| Formula | Symmetry | System | expt. | Functional | Remark | Result |
|---|---|---|---|---|---|---|
| Au1 Pd5 Sr8 | #82 | neutral Sr monovacancy ($\mathrm{V_{Sr}}$) (next to 3 Pd), supercell of 28 atoms | - | hybrid DFT (HSE06) | - | DOS near E$_F$ (about ±0.4 eV) 0.355 states/eV per atom |
| Fr2 Pd1 Sb1 | #38 | - | - | DFT (r2SCAN) | - | lattice parameter a 7.324 Å; b 12.09 Å; lattice constant c 7.893 Å; ρ$_{calc}$ 6.410 g cm⁻³; nearest-neighbor distance averaged over all atoms 3.123 Å; Sb–neighbour distance averaged over the 2 closest atoms 2.569 Å |
| Ru1 Ta3 | #123 | - | - | PET-OMat-S (machine-learned potential) | - | volume 17 Å³ per atom |
| Al3 Cu2 Y1 | #191 | - | - | GAM | - | DOS near E$_F$ (about ±0.4 eV) 0.269 states/eV per atom |
| LaPtSn2 | P21/m | Bi substituting for Sn (site 1 of 3), 1 in 16 | - | hybrid DFT (HSE06) | - | substitutional energy 0.4 eV |
| O2 Pb1(100) | #62 | slab thickness = 4.1 Å | - | WC | - | conduction band minimum below the vacuum level 6.9 eV |
| Al2 As5 Ga1 In3 P1 | #8 | - | - | GW (G0W0 from r2SCAN) | - | computed band gap 1.5 eV |
| Bi1 Cr2 O8 W1 | #65 | neutral O monovacancy ($\mathrm{V_{O}}$) (next to 2 Cr), supercell of 24 atoms | - | hybrid DFT (HSE06) | - | DOS near E$_F$ (about ±0.4 eV) 0.000 states/eV per atom; net spin magnetic moment per cell 12 μ_B; highest spin moment of any atom 2.528 μ_B |
| Si1 Ti2 Zn5(100) | #55 | slab thickness = 10.9 Å | - | DFT (PBEsol) | - | specific surface energy 2.1 J/m² |
| Mg1 O2 Zn1 | #156 | Al on the Zn site ($\mathrm{Al_{Zn}}$) (site 1 of 3), with 16.7% aluminum | Mg0.5Zn0.5O (alloy): band gap = 4.5 eV (film) | DFT (r2SCAN) | doubtful | computed largest E$_g$ near the Fermi energy 0.405 eV |
| CsKCa2Bi2 | P4mm | - | - | hybrid DFT (HSE06) | - | computed band gap 1.4 eV |
| CaMgCu | P-62m | (10-10) surface, 13.0 Å film | - | hybrid DFT (HSE06) | - | electron work function 2.9 eV |